* GaN channel with an a-B₀.₉La₀.₁O₁.₅ dielectric: r2SCAN with hybrid band edges (remark: a learned potential made the glass; this method failed a lab check: barrier for electrons) conduction-band edge of B₀.₉La₀.₁O₁.₅ above that of GaN 3.931 eV
* Ta₃Sb/AlGaN₂(0001̄): r2SCAN with HSE06 band edges (remark: this method failed its lab check) barrier height ΦBn 1.52 eV, barrier height ΦBp 2.66 eV
* Sc3CoC4 on AlGaAs2(110): r2SCAN with HSE06 band edges (remark: this method failed its lab check) barrier height ΦBn 0.59 eV, barrier height ΦBp 1.15 eV
* LaRh₃/BeTe(001): r2SCAN with HSE06 band edges (remark: this method failed its lab check) barrier height ΦBn 1.45 eV, barrier height ΦBp 0.96 eV
* ScSi on Si(111): r2SCAN with HSE06 band edges (remark: this method failed its lab check) barrier height ΦBn 0.40 eV, barrier height ΦBp 0.72 eV
* tetragonal Pd₄Se(100)/rhombohedral CaPdF₆(011̄2): r2SCAN+rVV10 with HSE06 band edges (remark: this method failed a lab check: a barrier's change between two metals on one substrate) barrier height ΦBn 1.60 eV, barrier height ΦBp 2.84 eV
* TiSi/Si(110), with segregated Bi: r2SCAN with HSE06 band edges (remark: this method failed its lab check) barrier height ΦBn 0.37 eV, barrier height ΦBp 0.75 eV
* orthorhombic Mo₂C(010)/tetragonal SnO₂(100): r2SCAN+rVV10 with HSE06 band edges (remark: this method failed a lab check: a barrier's change between two metals on one substrate) barrier height ΦBn -0.38 eV, barrier height ΦBp 3.23 eV
* monolayer MoSi2N4 on NbS2: r2SCAN+rVV10 with HSE06 band edges (remark: this method failed a lab check: a barrier's change between two contacts, against spectra) barrier height ΦBn 1.973 eV, barrier height ΦBp 0.404 eV
* Ti₅Si₃/6H-SiC(0001̄): r2SCAN with HSE06 band edges (remark: this method failed its lab check) barrier height ΦBn 1.50 eV, barrier height ΦBp 1.41 eV [experiment: Ti5Si3 on SiC (α): Schottky barrier for electrons = 0.9 eV (n-type, polycrystalline silicide contact)]
* ZrSi/Si(110), with segregated As: r2SCAN with HSE06 band edges (remark: this method failed its lab check) barrier height ΦBn 0.25 eV, barrier height ΦBp 0.87 eV
* cubic VH₂(111)/tetragonal CdAs₂(100): r2SCAN+rVV10 with HSE06 band edges (remark: this method failed a lab check: a barrier's change between two metals on one substrate) barrier height ΦBn 0.19 eV, barrier height ΦBp 0.71 eV
* Tm/AlSb(110): r2SCAN with HSE06 band edges (remark: this method failed a lab check: a barrier's change between two contacts on one III–V crystal; this method failed a lab check: a barrier's change between two nitrides or other such compounds on Si or Ge; 4f levels left out) barrier height ΦBn 0.73 eV, barrier height ΦBp 0.84 eV
* cubic YZn(110)/cubic ZnSe₂(110): r2SCAN+rVV10 with HSE06 band edges (remark: this method failed a lab check: a barrier's change between two metals on one substrate) barrier height ΦBn 0.30 eV, barrier height ΦBp 1.35 eV
* Fd-3m Ti2C(100) on Ima2 Ba2In2O5(100): r2SCAN+rVV10 with HSE06 band edges (remark: this method failed a lab check: a barrier's change between two metals on one substrate) barrier height ΦBn -0.65 eV, barrier height ΦBp 2.83 eV
* Be₄B/ZnTe(110): r2SCAN with HSE06 band edges (remark: this method failed its lab check) barrier height ΦBn 0.63 eV, barrier height ΦBp 1.33 eV